{"compound": "AgInW2O8", "space_group": "P2/c, monoclinic", "system": "at 600 K", "method": "r2SCAN meta-GGA", "median mean free path of heat carriers [nm]": 3.9, "median speed of heat-carrying phonons [km/s]": 1.8, "median relaxation time τ of the heat carriers [ps]": 2.3}
{"compound": "Y4N2Se2S", "space_group": "C2/m, monoclinic", "method": "r2SCAN meta-GGA", "static dielectric constant ε0": 14.7}
{"compound": "Mn2TeS6", "space_group": "C2/m, monoclinic", "system": "at 300 K", "method": "r2SCAN+rVV10", "κL along a [W m-1 K-1]": 5.4, "b-axis lattice thermal conductivity [W m-1 K-1]": 16, "κL,c [W m-1 K-1]": 5.2}
{"compound": "GaAlAsP", "space_group": "R3m, rhombohedral", "method": "r2SCAN meta-GGA", "rms displacement of P along c at 298 K [Å]": 0.080, "u_rms of P perpendicular to c at 298 K [Å]": 0.081}
{"compound": "LaTiAsO2", "space_group": "Cmcm", "method": "r2SCAN meta-GGA", "first-neighbor distance r(Ti–O) [Å]": 1.89, "first-neighbor distance r(La–O) [Å]": 2.50, "first-neighbor distance r(Ti–As) [Å]": 2.65}
{"compound": "LaBiO3", "space_group": "Pnma, orthorhombic", "system": "at 300 K", "method": "r2SCAN meta-GGA", "phonon frequency below which 50% of the heat is carried for a grain size of 100 nm [cm-1]": 64, "phonon frequency below which 90% of the heat is carried for a grain size of 100 nm [cm-1]": 226}
{"compound": "pyrite-type MgSe2", "method": "r2SCAN meta-GGA", "rms atomic displacement of magnesium per Cartesian direction at 298 K [Å]": 0.107, "rms atomic displacement of selenium per Cartesian direction at 298 K [Å]": 0.093}
{"compound": "Ba2FeS3", "space_group": "Pnma, orthorhombic", "system": "at 300 K", "method": "r2SCAN+rVV10", "κL along a [W m-1 K-1]": 2.4, "b-axis lattice thermal conductivity [W m-1 K-1]": 3.2, "κL,c [W m-1 K-1]": 2.3}